compound; case; method; remark; lowest formation energy plus long-range migration barrier (charge +2) [eV]
oxygen vacancy in amorphous InGaZnO₄ (cooling rate 3 K/ps); sample #4 (168 atoms), Fermi level at the CBM, relative to ½O₂; HSE06; "a learned potential made the glass; not checked against measurements"; 3.90